Simulation summary

The reaction Hf-O + H2 → Hf-H + H-O of one molecule with one Hf-O bond in vitreous HfAl2O5 (one typical site: 2 Å bond, attacked Hf with 7 O neighbors, leaving O with 1 Al and 2 Hf neighbors, angles to the bond 103° and 121°) was studied in r2SCAN on r2SCAN+rVV10 geometries (remark: not checked against measurements; a learned potential made the glass; the search is unsure in glasses with a metal), where its energy of the molecule beside the bond before it reacts (relative to the free gas and the empty glass) equals 0.88 eV.
Within PBE0-D3(BJ) on r2SCAN+rVV10 geometries, the reaction Ge-Se + HCl → Ge-Cl + H-Se of one molecule with one Ge-Se bond in vitreous GeSe2 (attack on Ge bonded to 4 Se, cleaving one typical 2.35 Å bond to Se that bridges 2 Ge at 107°) (remark: not checked against measurements; a learned potential made the glass) is found to have an energy of the molecule beside the bond before it reacts (relative to the free gas and the empty glass) of 0.26 eV.
Within r2SCAN on r2SCAN+rVV10 geometries, the reaction Si-N + H2 → Si-H + H-N of one molecule with one Si-N bond in vitreous Si4O5N2 (1.84 Å bond (chosen for low TS and low product), Si attacked with 3 O and 1 N neighbours, leaving N with 3 Si neighbours at 110° and 142° to the bond) (remark: not checked against measurements; a learned potential made the glass) is found to have an energy of the molecule beside the bond before it reacts (relative to the free gas and the empty glass) of 0.42 eV.
Within r2SCAN+rVV10, the reaction As-As + HF → As-F + H-As of one molecule with one As-As bond in vitreous As2Se3 (typical homopolar bond of 2.52 Å, target As with 2 Se and 1 As neighbours, departing As with 2 Se and 1 As making 93° and 106° with the bond) (remark: not checked against measurements; a learned potential made the glass) is found to have an energy of the molecule beside the bond before it reacts (relative to the free gas and the empty glass) of -0.09 eV.